Calculated properties

compound, symmetry, case, theory, result
hexagonal SmRu3Si2, "P6/mmm, no. 191", -, DFT-PBEsol, volume 16.0 Å³ per atom
WMoS2Te2, -, "sheet, +4.8% biaxial strain in its plane", GLLB-SC, electron effective mass 0.35 electron masses